We ran HSE06 on Cr on B's site in BN (space group F-43m) (charge -2, spin 5/2, about Td symmetry, nucleus: N with 4 B at 1.56 to 1.57 Å, 4.69 Å from the atom with the most spin, mean of 4 alike) and found that its ¹⁴N Fermi contact hyperfine constant is 0.65 MHz, its ¹⁴N anisotropic hyperfine constant b (A∥ = a + 2b) is 0.04 MHz, its ¹⁴N NQCC is 0.06 MHz, its net spin within the atom's Voronoi cell is 0.001 electrons and its s-orbital spin population in the atom's PAW sphere is 0.001 electrons. We ran PBEsol on HSE06 geometries on B on Ga's site next to Fe on Ga's site in wurtzite GaN (space group P63mc) (charge -1, spin 2, about C1 symmetry, nucleus: N with 3 Ga at 1.91 Å and 1 Fe at 2.06 Å, 2.06 Å from the atom with the most spin) and found that its ¹⁴N Fermi contact hyperfine constant is 3.53 MHz, its ¹⁴N anisotropic hyperfine constant b (A∥ = a + 2b) is 0.75 MHz, its ¹⁴N NQCC is -1.14 MHz and its net spin within the atom's Voronoi cell is 0.094 electrons. We ran HSE06 on Ni on Al's site in wurtzite AlN (space group P63mc) (charge -2, spin 1/2, about Cs symmetry, nucleus: N with 3 Al at 1.81 to 1.83 Å and 1 Ni at 2.07 Å, 2.07 Å from the atom with the most spin, mean of 2 alike) and found that its ¹⁴N Fermi contact hyperfine constant is 2.31 MHz, its ¹⁴N anisotropic hyperfine constant b (A∥ = a + 2b) is 1.02 MHz, its net spin within the atom's Voronoi cell is 0.011 electrons, its s-orbital spin population in the atom's PAW sphere is 0.001 electrons and its net p-electron spin within the atom's projector augmented-wave sphere is 0.007 electrons.